Simulation summary

[LDA on r²SCAN+rVV10 geometries] free-standing ZrO2 slab (parent phase: tetragonal P42/nmc, orientation: (112), cation layers: 8), indexed with a = 3.6 Å, b = 3.6 Å, c = 5.2 Å, clean slab biaxially strained by -3% (remark: not checked against measurements): energy of the equally strained parent crystal relative to the unstrained bulk monoclinic (P21/c) phase = 78.8 meV per cation
[r²SCAN+rVV10] free-standing Hf0.5Zr0.5O2 slab (parent phase: tetragonal P42/nmc, orientation: (101), cation layers: 5), layered order with alternate Hf and Zr planes, 3.6 × 3.6 × 5.2 Å reference cell for indices, +3% biaxial lattice strain, no surface passivation (remark: not checked against measurements): energy of the equally strained parent crystal relative to the unstrained bulk monoclinic (P21/c) phase = 135.1 meV per cation
[LDA on r²SCAN+rVV10 geometries] a free-standing (111) film of 5 cation layers cut from rhombohedral (R3) HfO2, indexed on a 5.1 × 5.1 × 5.1 Å cell, at -1.5% biaxial strain, bare, faces named by its polarization as cut (remark: not checked against measurements): energy of the equally strained parent crystal relative to the unstrained bulk monoclinic (P21/c) phase = 179.4 meV per cation